Task: estimate the r²SCAN+SOC result for the Sn_Bi defect in Bi₂MoO₆ (P4₂/mnm, no. 136) (25% Sn substitution) (remark: doubtful: the moment doesn't fit the electron count, so bands are partly filled on this k-mesh).
Answer: M_tot per cell 0.850 μB, maximum spin magnetic moment on a single atom 0.683 μB and magnitude of the largest atomic orbital magnetic moment 0.011 μB